Calculated properties

Task: estimate the r2SCAN result for a neutral V vacancy (site 1 of 2) in VHfTaC3 [P3m1] (48-atom cell).
Answer: mean outward shift of the defect site's first shell of neighbours 0.059 Å and largest shift of a host atom 0.143 Å

Q: What does LDA give for a neutral interstitial copper atom (Cu_i) in K4PbF6 [R-3c] (supercell of 44 atoms)?
A: The net spin moment of the cell is 1 μB and the largest spin moment on one atom is 0.422 μB.